First-principles data

Calculations on Sc₂Cu₂In [#127] with DFT-r2SCAN yield a magnetization M of 0.00 Bohr magnetons per atom. Calculations on CrGa15Bi8P8 [C2] with r2SCAN+rVV10 yield a density of 6.27 g/cm3, a decomposition energy ΔEd (compound minus competing phases) of 109 meV per atom, a cohesive energy of 3.23 eV per atom and a total density of states (TDOS) at EF of 0.05 per eV per atom. With r2SCAN+rVV10, we obtain for Tm₂SnTe [#141] (remark: 4f moments left out) a magnetization M of 0.00 Bohr magnetons per atom. Calculations on the (0001) surface of Nb2VAlB8 [P6/mmm] with DFT-r2SCAN yield a work function Φ of 4.78 eV. With r2SCAN+rVV10, we obtain for interstitial Ni in Cd2ZnTe2Se [Cmc21] a Ni–host binding energy for a single guest atom of -1.77 eV, a partial atomic volume of a single added Ni atom of 4.6 Å³ and a change in total magnetization of the cell upon insertion of one Ni atom of 0.00 μB. Calculations on Ba₂CuO₂Cl [#166] with DFT-HSE06 yield a computed Eg of 3.88 eV. Calculations on YCu₄Si₂ [#65] with DFT-r2SCAN yield a square root of the Fermi-surface average of v_F² of 8.75 10⁵ m/s, a plasma energy along the a direction of 5.89 eV, a plasma energy along the b direction of 6.72 eV and a Drude plasma frequency for E ∥ c of 5.72 eV. Calculations on GdMg₂Sn [#139] with DFT-r2SCAN (remark: the magnetic order is undecided) yield a magnetization M of 2.03 Bohr magnetons per atom. Calculations on Cd₃₁WSe₃₂ [#221] with DFT-r2SCAN yield a V/N of 22.9 Å^3/atom. With r2SCAN+U+rVV10, we obtain for Ni₉O₁₀ [#2] a shear modulus of 100 GPa and a Young's modulus E of 256 GPa. With DFT-r2SCAN, we obtain for Mg₁₄Ag₁₃ [#221] a V/N of 18.2 Å^3/atom. With DFT-HSE06, we obtain for CrVO4-type aluminium orthophosphate a computed minimum vertical gap between the valence and conduction bands of 7.42 eV.